DFT results

According to r²SCAN, LiEuH3 (Pm-3m) has a shear modulus of 52.5 GPa, a Young's modulus of 116 GPa, a Poisson ratio of 0.10, a density of 5.22 g/cm³, a hydrostatic bulk modulus of 48.7 GPa and a universal anisotropy index of 0.00.